{"formula": "Rb5TlO4", "sg": "P21/m", "xc": "r²SCAN", "enthalpy of formation [eV/atom]": -1.2}
{"formula": "Sc1 Zr3", "sg": "P6_3/mmc", "xc": "r²SCAN", "enthalpy of formation [eV/atom]": 0.0}
{"formula": "tin tungstate", "sg": "Cmcm", "xc": "r2SCAN+U", "enthalpy of formation [eV/atom]": -1.8, "expt.": "SnWO4 (phase not stated): formation enthalpy -1163 kJ/mol (298 K)"}
{"formula": "Eu2 Hf2 O5 S2", "sg": "I4/mmm", "xc": "r²SCAN", "enthalpy of formation [eV/atom]": -3.1}